First-principles data

[GGA-PBEsol] AlFeRu₂ (space group No. 225) (remark: not the ground state): E_form = -0.26 eV/atom